Crystal	Symmetry	System	Theory	Remark	Highest optical phonon frequency at Γ [1/cm]
K2RhO2F	P-3m1	-	SevenNet-0 (machine-learned potential)	without LO-TO splitting	409
ordered CdS0.2Te0.8	I-4	+3.38% [001]/[110] shear strain	PET-OMat-S (machine-learned potential)	without LO-TO splitting	235